1. ordered In₀.₅Ga₀.₅P₀.₇₅As₀.₂₅ (Fmm2), neutral As-site vacancy, 32-atom cell: r2SCAN meta-GGA computed max. energy gap near EF 0.459 eV, computed E_LUMO − E_HOMO 0.000 eV
2. ordered Cd₀.₇₅Zn₀.₂₅O (Cmmm): DFT (PBEsol) volume per atom 12.3 Å³/atom
3. LaYFe₂CGe₂ (Cm): r2SCAN meta-GGA mean density of states in a window of roughly ±0.2 eV centred on EF 0.500 states/eV per atom, polycrystalline shear modulus in the Voigt-Reuss-Hill approximation 61.09 GPa, VRH Young's modulus 153.1 GPa, Poisson's ratio from the Hill-averaged bulk and shear moduli 0.253, speed of sound (longitudinal, polycrystalline) 5.194 km/s, aggregate shear-wave velocity VS 2.986 km/s
4. SiSe₂ (P2₁/c), Sb incorporated on the Se sublattice (site 2 of 4), 1 in 16: rVV10 total spin magnetic moment of the cell 1 Bohr magnetons, maximum local spin moment 0.301 Bohr magnetons
5. ordered Al₀.₇₅In₀.₂₅Br₃ (C2): r2SCAN+D3(BJ) formation energy -1.40 eV/atom
6. Pd2Ga2Cd (P-3m1): DFT (PBEsol) mean density of states in a window of roughly ±0.4 eV centred on EF 0.386 states/eV per atom
7. Rh6CoNiAl8 (I4/mmm): SCAN R at 589 nm 46.20 %, k (589 nm) 2.522, index of refraction at 193 nm 2.497, k (193 nm) 1.699
8. Ru₂Rh₃CoAl₆ (Fmmm): r2SCAN meta-GGA (remark: doubtful) mean density of states in a window of roughly ±0.4 eV centred on EF 0.259 states/eV per atom
9. YRu₂CP(100) (Cmcm), 5.6 Å film: HSE03 work function Φ 4.03 eV
10. CaYRh₄Sn₂ (P6̄m2): PET-OMat-S (machine-learned potential) bulk modulus B0 83 GPa
11. ordered Cd₀.₇₅Zn₀.₂₅Se₀.₅Te₀.₅ (Pmm2), neutral Te-site vacancy (next to 2 Cd and 2 Zn), 32-atom cell, from the pure elements: DFT (PBEsol) defect formation enthalpy ΔHf 2.38 eV
12. Ti₂Pt₂Pd(100) (P4/mbm), 7.3 Å film: r2SCAN+SOC work function Φ 4.42 eV
13. Zr3GaO (Cmcm): SevenNet-0 (machine-learned potential) lowest Γ-point phonon frequency excluding acoustic modes (imaginary reported as negative) 70.13 cm-1
14. IrNi₃Si₂ (Pmc2₁), neutral Si-site vacancy (next to 4 Ir and 5 Ni), 24-atom cell, from the pure elements: r2SCAN meta-GGA defect formation enthalpy ΔHf 3.09 eV
15. TaSe₄ (P4/mcc): r2SCAN meta-GGA mean density of states in a window of roughly ±0.4 eV centred on EF 0.245 states/eV per atom
16. Hf₂Zr₂CN(100) (Cmmm), 15.1 Å film: HSE06 hybrid DFT work function Φ 3.44 eV
17. NbWAl₆ (C2/m): PET-OMat-S (machine-learned potential) polycrystalline shear modulus in the Voigt-Reuss-Hill approximation 86.77 GPa, VRH Young's modulus 213.7 GPa, Poisson's ratio from the Hill-averaged bulk and shear moduli 0.231, speed of sound (longitudinal, polycrystalline) 6.516 km/s, aggregate shear-wave velocity VS 3.852 km/s, θD from elastic constants 508.8 K
18. Lu₂Ge₂O₇(110) (C2/m), 5.4 Å film: HSE06 hybrid DFT surface energy σ 1.05 J/m^2
19. LaGe (Pnma), Ga incorporated on the Ge sublattice, 6.25% Ga: DFT (PBEsol) mean density of states in a window of roughly ±0.4 eV centred on EF 0.807 states/eV per atom
20. L12 Pu₃Ga: EV93 (remark: not the ground state) magnetic moment per atom 4.25 μB/atom
21. RbLiSiF₆ (P312), neutral native F interstitial, 27-atom cell: HSE06 hybrid DFT largest atomic shift in the host crystal 0.060 Å
22. Y₂S₂Se(100) (Immm), 12.0 Å film: HSEsol (remark: doubtful: it includes the strain energy of another functional's geometry) surface energy σ 1.05 J/m^2
23. La₂Cu₂P₃ (P1̄), S incorporated on the P sublattice (8-fold site), 1 in 12: DFT-LDA (remark: doubtful: it includes the strain energy of another functional's geometry) ΔE_sub -0.56 eV
24. Pt₃Si(001) (Pnma), 11.0 Å film: DFT (PBEsol) surface energy σ 2.01 J/m^2